ZnCd3S4 (No. 215), neutral V_Zn, 32-atom cell by PBEsol+D3(BJ) (remark: doubtful: the moment doesn't fit the electron count, so bands are partly filled on this k-mesh) → total magnetization of the cell 0.840 μ_B, largest atomic spin magnetic moment 0.068 μ_B